Calculated properties

Compound	Symmetry	Theory	Bulk modulus B [GPa]
Ti2ReRu	P4/mmm, No. 123	r2SCAN meta-GGA	235
Y6CoBi2	Imm2, No. 44	r2SCAN meta-GGA	57
TiO (titanium monoxide)	P-62m, No. 189	r²SCAN+rVV10	239
La3Ni2Sn3	Cmcm	r²SCAN+rVV10	73